Computed values

TiO₂ (titanium dioxide) (space group Pnma, #62), (001) slab, d_slab = 4.5 Å
functional: Buckingham (force field)
γ_surf: 0.74 J/m2
experiment: TiO2 (rutile, P42/mnm): mean surface energy 2.2 J/m² (surface enthalpy)

MoRuGe2 (space group P21), (100) surface, 14.7 Å film
functional: PBE
remark: doubtful: it includes the strain energy of another functional's geometry
γ_surf: 1.97 J/m2

Ta₃Ge₅Si(001) (space group C2, #5), d_slab = 20.3 Å
functional: r2SCAN
remark: doubtful: it includes the strain energy of another functional's geometry
γ_surf: 1.83 J/m2

AuCuSn2 (space group P-6m2), (11-20) surface, 10.8 Å film
functional: PBE
γ_surf: 0.67 J/m2

rock-salt lead telluride(001) (space group Fm3̄m, #225), d_slab = 16.1 Å
functional: WC
γ_surf: 0.28 J/m2

trigonal tellurium(0001) (space group P3₂21, #154), d_slab = 10.0 Å
functional: PW91
γ_surf: 0.40 J/m2

Fe₅Ni₂(100) (space group C2/m, #12), d_slab = 4.1 Å
functional: PBEsol
γ_surf: 2.65 J/m2

WN (tungsten mononitride) (space group P6₃/mmc, #194), (101̄0) slab, d_slab = 4.9 Å
functional: PBE
remark: doubtful: it includes the strain energy of another functional's geometry
γ_surf: 0.81 J/m2

HfWCo(110) (space group Fmmm, #69), d_slab = 6.4 Å
functional: MACE-MPA-0 (machine-learned potential)
γ_surf: 2.24 J/m2

PbSbAsO₆(112̄0) (space group P312, #149), d_slab = 7.7 Å
functional: LDA
remark: doubtful: it includes the strain energy of another functional's geometry
γ_surf: 1.12 J/m2

CdO (space group F-43m), (110) surface, 7.3 Å film
functional: PET-OMAD-S (machine-learned potential)
γ_surf: 0.82 J/m2
experiment: CdO (Fm-3m): mean surface energy 0.5 J/m² (rough surface enthalpy from heat of dissolution of powder, heat of solution calorimetry)

chalcopyrite CaGeN₂(110), d_slab = 5.7 Å
functional: PBEsol+D3(BJ)
remark: doubtful: it includes the strain energy of another functional's geometry
γ_surf: 1.83 J/m2